Q: What does PBE give for dinickel silicide (Fm-3m, #225)?
A: The wavenumber of the lowest-lying optical phonon at the Brillouin zone centre (negative if imaginary) is 238.4 cm-1.

Task: estimate the PET-OMat-S (machine-learned potential) result for wurtzite aluminium antimonide ([0001] axis strained uniaxially by -1.5%).
Answer: wavenumber of the lowest-lying optical phonon at the Brillouin zone centre (negative if imaginary) 47.63 cm-1

Task: estimate the PBE result for Ca3BeF8 (Cmmm).
Answer: wavenumber of the lowest-lying optical phonon at the Brillouin zone centre (negative if imaginary) -218.9 cm-1

Task: estimate the MACE-MPA-0+D3(BJ) (machine-learned potential) result for B2NAs (P-4m2) (remark: doubtful: it relaxed to a cell whose proportions differ from the given one's by over 8%).
Answer: wavenumber of the lowest-lying optical phonon at the Brillouin zone centre (negative if imaginary) 309.9 cm-1

Q: What does PBEsol give for SrBiO2I (Cmcm, #63) ([100] axis strained uniaxially by -1%)?
A: The wavenumber of the lowest-lying optical phonon at the Brillouin zone centre (negative if imaginary) is 57.52 cm-1.

Q: What does rigid-ion Morse (force field) give for BaCaSn2O6 (Pm) (remark: doubtful)?
A: The wavenumber of the lowest-lying optical phonon at the Brillouin zone centre (negative if imaginary) is 11.23 cm-1.

Q: What does PET-MAD-S 1.6 (machine-learned potential) give for CsAgO (I4/mmm, #139) ((001)-plane biaxial strain: -1%)?
A: The wavenumber of the lowest-lying optical phonon at the Brillouin zone centre (negative if imaginary) is 31.57 cm-1.

Q: What does PBE give for α-lithium aluminium oxide ([1-100] axis strained uniaxially by +0.8%)?
A: The wavenumber of the lowest-lying optical phonon at the Brillouin zone centre (negative if imaginary) is 220.1 cm-1.